Formula; System; Functional; Si–As distance to the leaving group [angstrom]; Si–F distance to the incoming group [angstrom]; ∠(new ligand–central atom–leaving group) [°]
first intermediate in the aqueous cleavage of the Si-As bond of SiH2(OH)-AsH2 (a cluster model of arsenic-doped silicon) by F⁻; "3 further explicit waters, etchant at 1 mol/L, associative path; at this point: adduct"; B3LYP-D4/C-PCM; 2.560; 1.762; 178